First-principles data

[the learned potential PET-OMATPES, at its own relaxed structure and not DFT's] CrSn3P4 (space group P21, monoclinic): volume in a learned potential, at its own relaxed structure = 23.19 Å³ per atom, formation energy in a learned potential, at its own relaxed structures = -0.156 eV per atom, energy above rivals in a learned potential, at its own relaxed structures = 58 meV per atom
[DFT (r2SCAN)] Zr3TiMnRuO (space group F-43m, cubic): bulk modulus = 149 GPa
[r2SCAN+DMFT at 600 K with a fixed double counting] Rh3RuO8 (space group Immm, orthorhombic), double counting: fixed, bands: r2scan, kelvin: 600: magnetic ions' share of the states at the poorer edge of the gap by DMFT, taken as 0 if there is no gap or a wide band sets it = 0.00 %
[DFT (r2SCAN)] Mn3Pd (space group P63/mmc, hexagonal): gain of a non-collinear order over the lowest collinear one = 18.1 meV per magnetic atom, gain of a non-collinear order with the crystal held = 18.8 meV per magnetic atom, gain of a non-coplanar order over the lowest flat or collinear one = 0.0 meV per magnetic atom, gain of the lowest order found, collinear or not, over the try's own = 18.1 meV per magnetic atom, angle between the nearest spins that lie on no one line = 120 °, net moment per magnetic atom with spins free to turn = 0.00 μB
[r2SCAN+rVV10] Y2Mn2Te5 (space group C2/m, monoclinic): volume = 32.9 Å³ per atom
[DFT (r2SCAN)] YIrB (space group P63mc, hexagonal): net magnetic moment = 0.00 μB per atom
[r2SCAN+rVV10] CdOI2 (space group R3m, rhombohedral): volume = 26.6 Å³ per atom
[DFT (r2SCAN)] Sc2ZrAl (space group P4/mmm): density = 4.05 g/cm³, energy above competing phases = 47 meV/atom, cohesive energy = 4.59 eV/atom, states at Fermi level = 0.93 per eV per atom
[DFT (r2SCAN)] Sr5Ru3 (space group R-3m, rhombohedral): volume = 37.4 Å³ per atom
[GW (G0W0@HSE06)] TlAgF4 (space group R-3m, rhombohedral): calculated band gap = 3.24 eV
[r2SCAN+rVV10] Zn2S3 (space group I212121, orthorhombic): density = 3.62 g/cm³, energy above competing phases = 248 meV/atom, cohesive energy = 3.05 eV/atom
[r2SCAN+U fit to orders] Li2Co2(SO4)3 (space group Pbcn, orthorhombic): magnon bandwidth by the fit to orders = 3 meV, Curie-Weiss temperature by the fit to orders = -12 K, magnon speed by the fit to orders = 1.3 km/s, mean-field Néel temperature by the fit to orders = 14 K